Compound; Space group; System; Method; Remark; Result
ordered In0.4Al0.6As0.6Sb0.4; Imm2; P_Sb (next to 4 Al), 1 in 10; DFT-PBEsol; -; substitutional energy -0.8 eV
TlInF3; C2/m; -; hybrid DFT (HSE06); -; "calculated Eg (direct) 3.679 eV; orientationally averaged effective hole mass (harmonic average) 1.671 m_e"
LaY4Al2; -; (11-20) slab, about 8 Å thick (on the ordered crystal's own axes); hybrid DFT (HSE06); -; D(E) averaged from about 0.2 eV below to about 0.2 eV above EF 0.906 states/eV per atom
InGa6As7; Imm2; Ge_Ga (site 2 of 3), 1 in 12; r2SCAN+D3(BJ)-ATM; doubtful; substitutional energy 1.6 eV